Simulation summary

| Crystal | Symmetry | Case | Functional | Result | observed |
|---|---|---|---|---|---|
| Al2PSb | Pmc21 | +1% biaxial strain in the (001) plane | PBE0 | calculated energy gap 2.09 eV | - |
| B2 VFe | - | - | LDA | electronic DOS in a window of about ±0.2 eV centered on the Fermi energy 1.491 states/eV per atom; average electron speed at the Fermi level 2.649 10⁵ m/s; electron spin polarization in an energy window around EF 57.00 %; highest spin moment of any atom 0.711 μB | ordered moment = 0.91 μB (for Fe, ordered alloy, average Fe moment) |
| intermetallic Y2RhNi | P4/mmm | - | PET-OMat-S (machine-learned potential) | polycrystalline shear modulus in the Voigt-Reuss-Hill approximation 35.92 GPa; modulus of elasticity (Hill average) 95.31 GPa; C11 152.4 GPa; C12 58.27 GPa; C13 64.79 GPa; C33 144.8 GPa | - |
| chalcopyrite zinc tin diphosphide | I-42d | +0.8% uniaxial strain along [001] | PET-OMat-S (machine-learned potential) | E_strained − E_unstrained 0.355 meV per atom; σ (uniaxial, tension positive) 0.589 GPa | - |